Within PET-MAD-S 1.6 (machine-learned potential), the (100) surface of Na2LiTe3 (Cmcm) (14.1 Å film) is found to have a surface energy of 0.3 J/m². Within PET-OMAD-S (machine-learned potential), the (11-20) surface of CdGeN2 (P3m1) (8.2 Å film) is found to have a surface energy of 0.7 J/m². a Pt3Co2Fe(010) slab (C2/m) (7.6 Å film) was studied in PET-OMat-S (machine-learned potential), where its surface energy equals 2.2 J/m². Within PET-OMat-S (machine-learned potential), the (110) surface of L10 AuAg (P4/mmm) (8.2 Å film) is found to have a surface energy of 0.8 J/m². Within PBEsol+D3(BJ), an ordered Sr0.5Ca0.5Te(110) slab (P4/mmm) (9.7 Å film) is found to have a surface energy of 0.6 J/m². a Hg2PBr(11-20) slab (R3m) (6.4 Å film) was studied in revPBE, where its surface energy equals 0.1 J/m². Within DFT (PBEsol), the (110) surface of NiAg3 (P4/mmm) (4.0 Å film) is found to have a surface energy of 1.3 J/m². The (100) surface of NbAs2 (C2/m) (12.3 Å film) was studied in DFT (PBE), where its surface energy equals 1.4 J/m².